Task: estimate the DD-PBE0 result for vacant O site in amorphous In–Zn oxide (In:Zn = 2:1) (model 3 (168 atoms/cell), Fermi level at E_C, reservoir ½O2) (remark: a learned potential made the glass; not checked against measurements; corrected for the glass's own relaxation; a lower path may be missing).
Answer: E_f + E_m (lowest formation energy, long-range migration barrier), q = +2 2.97 eV

Task: estimate the r²SCAN result for hydrogen interstitial defect in amorphous In-Ga-Zn oxide of metal composition In:Ga:Zn = 2:3:1 (model 6 (174 atoms/cell), Fermi level at E_C, reservoir ½H2) (remark: a learned potential made the glass; the activation energy is too high, to judge by measurements).
Answer: E_f + E_m (lowest formation energy, long-range migration barrier), q = +1 0.25 eV

Q: What does HSE06 (relaxed in HSE06) give for vacant O site in amorphous In–Ga–Zn oxide (In:Ga:Zn = 1:4:1) (model 2 (174 atoms/cell), Fermi level at E_C, reservoir ½O2) (remark: a learned potential made the glass; not checked against measurements)?
A: The E_f + E_m (lowest formation energy, long-range migration barrier), q = +2 is 4.24 eV.

Q: What does HISS give for amorphous gallium zinc oxide (Ga:Zn = 1:1 in atomic ratio) with interstitial hydrogen (model 6 (162 atoms/cell), Fermi level at E_C, reservoir ½H2) (remark: a learned potential made the glass; the activation energy is too high, to judge by measurements)?
A: The E_f + E_m (lowest formation energy, long-range migration barrier), q = +1 is 1.35 eV.

Q: What does HISS give for hydrogen interstitial defect in amorphous In-Ga-Zn oxide of metal composition In:Ga:Zn = 10:1:1 (mean over samples, Fermi level at the conduction band minimum, against ½H2) (remark: a learned potential made the glass; the activation energy is too high, to judge by measurements)?
A: The E_f + E_m (lowest formation energy, long-range migration barrier), q = +1 is 0.22 eV.

Q: What does DD-PBE0 give for an O vacancy in amorphous In-Zn oxide (In:Zn = 1:2) (156-atom sample no. 5, Fermi level at the conduction band minimum, against ½O2) (remark: a learned potential made the glass; not checked against measurements; the highest saddle's energy is only estimated)?
A: The E_f + E_m (lowest formation energy, long-range migration barrier), q = +2 is 3.67 eV.

Q: What does HSE give for hydrogen interstitial defect in amorphous In-Ga-Zn oxide of metal composition In:Ga:Zn = 3:1:2 (model 2 (168 atoms/cell), Fermi level at E_C, reservoir ½H2) (remark: a learned potential made the glass; the activation energy is too high, to judge by measurements; the highest saddle's energy is only estimated)?
A: The E_f + E_m (lowest formation energy, long-range migration barrier), q = +1 is 0.02 eV.

Q: What does HISS give for amorphous indium gallium oxide (In:Ga = 2:1 in atomic ratio) with interstitial hydrogen (model 2 (180 atoms/cell), Fermi level at E_C, reservoir ½H2) (remark: a learned potential made the glass; the activation energy is too high, to judge by measurements)?
A: The E_f + E_m (lowest formation energy, long-range migration barrier), q = +1 is 0.59 eV.

Q: What does HSE06 (relaxed in HSE06) give for hydrogen interstitial defect in amorphous In-Ga-Zn oxide of metal composition In:Ga:Zn = 1:3:6 (model 7 (154 atoms/cell), Fermi level at E_C, reservoir ½H2) (remark: a learned potential made the glass; the activation energy is too high, to judge by measurements)?
A: The E_f + E_m (lowest formation energy, long-range migration barrier), q = +1 is 0.65 eV.

Task: estimate the HSE result for amorphous indium gallium oxide (In:Ga = 1:5 in atomic ratio) with interstitial hydrogen (model 5 (180 atoms/cell), Fermi level at E_C, reservoir ½H2) (remark: a learned potential made the glass; the activation energy is too high, to judge by measurements).
Answer: E_f + E_m (lowest formation energy, long-range migration barrier), q = +1 0.86 eV

Q: What does HSE give for hydrogen interstitial defect in amorphous In-Ga-Zn oxide of metal composition In:Ga:Zn = 5:1:3 (model 3 (168 atoms/cell), Fermi level at E_C, reservoir ½H2) (remark: a learned potential made the glass; the activation energy is too high, to judge by measurements)?
A: The E_f + E_m (lowest formation energy, long-range migration barrier), q = +1 is 0.01 eV.

Task: estimate the HSE result for an O vacancy in amorphous In2O3 (180-atom sample no. 3, Fermi level at the conduction band minimum, against ½O2) (remark: a learned potential made the glass; not checked against measurements).
Answer: E_f + E_m (lowest formation energy, long-range migration barrier), q = +2 2.37 eV

Q: What does DD-PBE0 give for an O vacancy in amorphous InGaZnO4 of low density (4.75 g/cm³) (168-atom sample no. 4, Fermi level at the conduction band minimum, against ½O2) (remark: a learned potential made the glass; not checked against measurements; corrected for the glass's own relaxation)?
A: The E_f + E_m (lowest formation energy, long-range migration barrier), q = +2 is 5.56 eV.

Task: estimate the HSE06 (relaxed in HSE06) result for an O vacancy in amorphous In-Ga-Zn oxide (In:Ga:Zn = 1:1:4) (156-atom sample no. 4, Fermi level at the conduction band minimum, against ½O2) (remark: a learned potential made the glass; not checked against measurements; the highest saddle's energy is only estimated).
Answer: E_f + E_m (lowest formation energy, long-range migration barrier), q = +2 3.98 eV

Q: What does r²SCAN give for interstitial H in amorphous In-Zn oxide (In:Zn = 1:1) (162-atom sample no. 4, Fermi level at the conduction band minimum, against ½H2) (remark: a learned potential made the glass; the activation energy is too high, to judge by measurements; corrected for the glass's own relaxation)?
A: The E_f + E_m (lowest formation energy, long-range migration barrier), q = +1 is -0.24 eV.

Task: estimate the HSE06 (relaxed in HSE06) result for amorphous indium gallium oxide (In:Ga = 1:1 in atomic ratio) with interstitial hydrogen (model 5 (180 atoms/cell), Fermi level at E_C, reservoir ½H2) (remark: a learned potential made the glass; the activation energy is too high, to judge by measurements).
Answer: E_f + E_m (lowest formation energy, long-range migration barrier), q = +1 0.37 eV

Task: estimate the HSE06 (relaxed in HSE06) result for interstitial H in amorphous In-Ga-Zn oxide (In:Ga:Zn = 2:1:1) (171-atom sample no. 4, Fermi level at the conduction band minimum, against ½H2) (remark: a learned potential made the glass; the activation energy is too high, to judge by measurements).
Answer: E_f + E_m (lowest formation energy, long-range migration barrier), q = +1 0.00 eV

Q: What does r²SCAN give for amorphous indium zinc oxide (In:Zn = 5:1 in atomic ratio) with interstitial hydrogen (model 4 (174 atoms/cell), Fermi level at E_C, reservoir ½H2) (remark: a learned potential made the glass; the activation energy is too high, to judge by measurements)?
A: The E_f + E_m (lowest formation energy, long-range migration barrier), q = +1 is -0.42 eV.

Task: estimate the HSE result for vacant O site in amorphous In–Ga–Zn oxide (In:Ga:Zn = 3:1:1) (model 4 (168 atoms/cell), Fermi level at E_C, reservoir ½O2) (remark: a learned potential made the glass; not checked against measurements; the highest saddle's energy is only estimated).
Answer: E_f + E_m (lowest formation energy, long-range migration barrier), q = +2 3.02 eV

Task: estimate the HSE result for vacant O site in amorphous In–Ga–Zn oxide (In:Ga:Zn = 1:1:2) (model 7 (162 atoms/cell), Fermi level at E_C, reservoir ½O2) (remark: a learned potential made the glass; not checked against measurements; corrected for the glass's own relaxation).
Answer: E_f + E_m (lowest formation energy, long-range migration barrier), q = +2 3.90 eV

Q: What does HSE give for amorphous gallium zinc oxide (Ga:Zn = 5:1 in atomic ratio) with interstitial hydrogen (model 2 (174 atoms/cell), Fermi level at E_C, reservoir ½H2) (remark: a learned potential made the glass; the activation energy is too high, to judge by measurements)?
A: The E_f + E_m (lowest formation energy, long-range migration barrier), q = +1 is 0.91 eV.

Q: What does HISS give for vacant O site in amorphous Ga–Zn oxide (Ga:Zn = 1:5) (model 3 (150 atoms/cell), Fermi level at E_C, reservoir ½O2) (remark: a learned potential made the glass; not checked against measurements)?
A: The E_f + E_m (lowest formation energy, long-range migration barrier), q = +2 is 5.86 eV.

Task: estimate the r²SCAN result for vacant O site in amorphous In–Ga–Zn oxide (In:Ga:Zn = 3:2:1) (model 7 (174 atoms/cell), Fermi level at E_C, reservoir ½O2) (remark: a learned potential made the glass; not checked against measurements).
Answer: E_f + E_m (lowest formation energy, long-range migration barrier), q = +2 3.16 eV

Task: estimate the r²SCAN result for vacant O site in amorphous In–Ga–Zn oxide (In:Ga:Zn = 1:2:1) (model 1 (171 atoms/cell), Fermi level at E_C, reservoir ½O2) (remark: a learned potential made the glass; not checked against measurements).
Answer: E_f + E_m (lowest formation energy, long-range migration barrier), q = +2 3.82 eV

Task: estimate the HSE result for vacant O site in amorphous In–Ga oxide (In:Ga = 1:2) (model 5 (180 atoms/cell), Fermi level at E_C, reservoir ½O2) (remark: a learned potential made the glass; not checked against measurements).
Answer: E_f + E_m (lowest formation energy, long-range migration barrier), q = +2 3.57 eV

Task: estimate the HSE result for amorphous gallium zinc oxide (Ga:Zn = 2:1 in atomic ratio) with interstitial hydrogen (model 8 (168 atoms/cell), Fermi level at E_C, reservoir ½H2) (remark: a learned potential made the glass; the activation energy is too high, to judge by measurements).
Answer: E_f + E_m (lowest formation energy, long-range migration barrier), q = +1 1.17 eV

Q: What does DD-PBE0 give for vacant O site in amorphous Ga–Zn oxide (Ga:Zn = 1:2) (model 7 (156 atoms/cell), Fermi level at E_C, reservoir ½O2) (remark: a learned potential made the glass; not checked against measurements; the highest saddle's energy is only estimated; corrected for the glass's own relaxation)?
A: The E_f + E_m (lowest formation energy, long-range migration barrier), q = +2 is 5.67 eV.

Task: estimate the DD-PBE0 result for amorphous indium zinc oxide (In:Zn = 1:3 in atomic ratio) with interstitial hydrogen (model 2 (153 atoms/cell), Fermi level at E_C, reservoir ½H2) (remark: a learned potential made the glass; the activation energy is too high, to judge by measurements).
Answer: E_f + E_m (lowest formation energy, long-range migration barrier), q = +1 0.39 eV

Q: What does r²SCAN give for vacant O site in amorphous In–Ga–Zn oxide (In:Ga:Zn = 1:3:2) (model 2 (168 atoms/cell), Fermi level at E_C, reservoir ½O2) (remark: a learned potential made the glass; not checked against measurements)?
A: The E_f + E_m (lowest formation energy, long-range migration barrier), q = +2 is 4.18 eV.

Task: estimate the r²SCAN result for hydrogen interstitial defect in amorphous In-Ga-Zn oxide of metal composition In:Ga:Zn = 4:2:3 (model 6 (168 atoms/cell), Fermi level at E_C, reservoir ½H2) (remark: a learned potential made the glass; the activation energy is too high, to judge by measurements).
Answer: E_f + E_m (lowest formation energy, long-range migration barrier), q = +1 -0.16 eV

Q: What does r²SCAN give for vacant O site in amorphous In–Ga–Zn oxide (In:Ga:Zn = 5:1:6) (model 2 (162 atoms/cell), Fermi level at E_C, reservoir ½O2) (remark: a learned potential made the glass; not checked against measurements; corrected for the glass's own relaxation)?
A: The E_f + E_m (lowest formation energy, long-range migration barrier), q = +2 is 2.75 eV.

Task: estimate the HSE result for hydrogen interstitial defect in amorphous In-Ga-Zn oxide of metal composition In:Ga:Zn = 2:2:1 (model 8 (168 atoms/cell), Fermi level at E_C, reservoir ½H2) (remark: a learned potential made the glass; the activation energy is too high, to judge by measurements).
Answer: E_f + E_m (lowest formation energy, long-range migration barrier), q = +1 0.38 eV